RuAl intermetallic (Pm-3m), random substitution of aluminum by hafnium, 11.8 defects per 100 lattice sites, i.e. 24% of the Al sublattice, static lattice, directionally averaged / PBEsol + Kubo-Greenwood / residual (zero-temperature) resistivity: 41.7 micro-ohm cm / ρ_res/c (c = defect concentration): 3.5 μΩ cm per % of sites
NiAl (Pm-3m), randomly placed S atoms on Al sites, 6.1 per 100 lattice sites, or 12% of the Al sites, atoms at rest, averaged over directions / LDA + Kubo-Greenwood on PBEsol geometries (remark: many defects may have changed form on relaxing; not fully relaxed) / residual (zero-temperature) resistivity: 53.6 micro-ohm cm / ρ_res/c (c = defect concentration): 8.7 μΩ cm per % of sites